{"compound": "tetragonal Bi3Pd12Y", "space_group": "P4/mmm", "method": "r2SCAN", "n(Y 4d) per atom summed over filled states": 1.9, "occupied Y 4d band centre relative to EF [eV]": -3.09, "n(Pd 4d) per atom summed over filled states": 9.3, "occupied Pd 4d band centre relative to EF [eV]": -2.92, "n(Bi 6s) per atom summed over filled states": 1.7, "occupied Bi 6s band centre relative to EF [eV]": -11.52}
{"compound": "VCrFe14", "space_group": "Cmmm", "method": "r2SCAN", "n(V 3d) per atom summed over filled states": 3.9, "occupied V 3d band centre relative to EF [eV]": -2.58, "n(Cr 3d) per atom summed over filled states": 5.0, "occupied Cr 3d band centre relative to EF [eV]": -3.16, "n(Fe 3d) per atom summed over filled states": 6.8, "occupied Fe 3d band centre relative to EF [eV]": -2.50}
{"compound": "orthorhombic IrDyGe", "space_group": "Pnma", "method": "r2SCAN", "n(Ge 4p) per atom summed over filled states": 2.9, "occupied Ge 4p band centre relative to EF [eV]": -3.63}
{"compound": "tetragonal Fe3MnTi4", "space_group": "P4/mmm", "method": "r2SCAN", "n(Ti 3d) per atom summed over filled states": 2.9, "occupied Ti 3d band centre relative to EF [eV]": -2.15, "n(Mn 3d) per atom summed over filled states": 6.0, "occupied Mn 3d band centre relative to EF [eV]": -1.71, "n(Fe 3d) per atom summed over filled states": 7.0, "occupied Fe 3d band centre relative to EF [eV]": -1.86}
{"compound": "monoclinic GaIn4Ag2", "space_group": "C2/m", "method": "r2SCAN", "n(Ga 4s) per atom summed over filled states": 1.2, "occupied Ga 4s band centre relative to EF [eV]": -6.43, "n(Ga 4p) per atom summed over filled states": 2.3, "occupied Ga 4p band centre relative to EF [eV]": -3.45}
{"compound": "Co3Cr4(PO4)6", "space_group": "P-1", "method": "r2SCAN+U", "n(O 2p) per atom summed over filled states": 5.1, "centroid of the occupied O 2p PDOS (E_VBM = 0) [eV]": -3.90}
{"compound": "orthorhombic PtRh4La2B4", "space_group": "Fmmm", "method": "r2SCAN", "n(Pt 5d) per atom summed over filled states": 8.7, "occupied Pt 5d band centre relative to EF [eV]": -4.68, "n(B 2p) per atom summed over filled states": 2.4, "occupied B 2p band centre relative to EF [eV]": -4.33}
{"compound": "Fr5HBr4", "space_group": "I4/mmm", "method": "r2SCAN+rVV10", "n(H 1s) per atom summed over filled states": 1.6, "centroid of the occupied H 1s PDOS (E_VBM = 0) [eV]": -0.23, "n(Br 4p) per atom summed over filled states": 5.8, "centroid of the occupied Br 4p PDOS (E_VBM = 0) [eV]": -2.21}